Calculated properties

| Formula | Space group | expt. | Functional | Formation energy per atom [eV per atom] |
|---|---|---|---|---|
| AlSb | - | formation enthalpy -12.44 kcal/mol, or -0.2697 eV/atom (sphalerite, 298 K, extrapolated from 800 K with constant ΔCp, solid-electrolyte emf) | PET-MAD (a learned potential that was trained on r2SCAN), at its own relaxed structure and not DFT's | -0.26 |
| half-Heusler SnNiZr | F-43m | - | DFT-LDA | -0.78 |